- SrTiGeO₅ (space group P2₁/c, no. 14), temperature: 300 K: r2SCAN meta-GGA κ_lat 4.0 W/mK, lattice thermal conductivity κ_pure of isotopically pure material 4.0 W/mK, lattice thermal conductivity at a grain size of 100 nm 3.2 W/mK, lattice component of thermal diffusivity 1.6 mm²/s, ρc_v 2.44 MJ/(m³ K), heat-capacity-weighted anharmonic linewidth (% of frequency) 2.6
- NdOBr (space group P4/nmm): r2SCAN meta-GGA (remark: 4f levels left out) theoretical band gap 4.96 eV